Calculated properties

At the optB88-vdW//rev-vdW-DF2 level, the reaction Ti(N(CH3)2)2Cl* → Ti(N(CH3)2)Cl* + N(CH3)2* on Al-terminated γ-TiAl(110) (remark: this method puts whole depositions too far uphill) shows an energy change of the surface reaction, each species adsorbed on its own of 0.24 eV. At the r2SCAN+rVV10//rev-vdW-DF2 level, the surface reaction Al(N(CH3)2)Cl2(ads) → Al(N(CH3)2)Cl(ads) + Cl(ads) on CoAl(110) with Al/Co termination (remark: this method puts whole depositions too far uphill; the slab's lower magnetic state isn't used) shows an energy change of the surface reaction, each species adsorbed on its own of -0.28 eV. At the optB88-vdW//rev-vdW-DF2 level, the reaction cyclo[C(CCH2)CCHCHCH]* → cyclo[C(C)CCHCHCH]* + CH2* on Ni/Si-terminated NiSi(111) (remark: not checked against measurements; the surface itself rearranges) shows an energy change of the surface reaction, each species adsorbed on its own of 0.10 eV. At the optB88-vdW//r2SCAN+rVV10 level, the reaction HCOOH → O2CH* + H* (by O-H scission) on amorphous HfO2 film surface with an areal OH density of 6.7/nm² (1.19 nm² cell) (remark: not checked against measurements; one patch of a glass that a learned potential made; other bonds change too) shows an E(adsorbed products) − E(separated reactants) of -1.38 eV. At the r2SCAN+rVV10 level, the reaction Hacac → C5H7O2* + H* (by C-H scission; Hacac = acetylacetone (enol)) on pristine W(110) (1.13 nm² cell) (remark: not checked against measurements) shows a ΔE_rxn (separated reactants → adsorbed products, surface annealed) of -3.79 eV. At the r2SCAN+rVV10 level, the reaction Mo(MeCp)(CO)2(NO) → Mo(MeCp)(CO)(NO)* + CO* (Mo(MeCp)(CO)2(NO) = dicarbonyl(methylcyclopentadienyl)(nitrosyl)molybdenum) on clean (100)-oriented TiN surface (1.16 nm² cell) (remark: not checked against measurements) shows an E(adsorbed products) − E(separated reactants) of -1.93 eV. At the optB88-vdW//rev-vdW-DF2 level, the reaction Rh(Me-amd)* → Rh* + Me-amd* on Rh(111) (Me-amd: N,N'-dimethylacetamidinate) (remark: this method puts whole depositions too far uphill) shows an energy change of the surface reaction, each species adsorbed on its own of 0.03 eV. According to RPBE//rev-vdW-DF2, the reaction AlH2(Me-amd)* → AlH2* + Me-amd* on Ru(0001) (Me-amd: N,N'-dimethylacetamidinate) (remark: this method puts whole depositions too far uphill) has an energy change of the surface reaction, each species adsorbed on its own of 1.22 eV.